First-principles data

r²SCAN predicts that Sr2Pd4Sn3Si (P-4m2) has a mean Bader effective charge QB of Sr of 1.42 e, a mean Bader effective charge QB of Pd of -0.87 e, a mean Bader effective charge QB of Sn of 0.21 e and a mean Bader effective charge QB of Si of -0.01 e.

r²SCAN predicts that InZnIrLa2 (P2_1/m) has a mean Bader effective charge QB of La of 1.36 e, a mean Bader effective charge QB of Ir of -1.50 e, a mean Bader effective charge QB of Zn of -0.26 e and a mean Bader effective charge QB of In of -0.96 e.

r2SCAN+rVV10 predicts that Al4InTe7 (Pmn2_1) has a mean Bader effective charge QB of In of 0.65 e, a mean Bader effective charge QB of Al of 1.98 e and a mean Bader effective charge QB of Te of -1.23 e.

r2SCAN+rVV10 gives V2NiAg2Te6 (P-1) a mean Bader effective charge QB of Ag of 0.18 e, a mean Bader effective charge QB of Ni of 0.16 e, a mean Bader effective charge QB of V of 1.11 e and a mean Bader effective charge QB of Te of -0.46 e.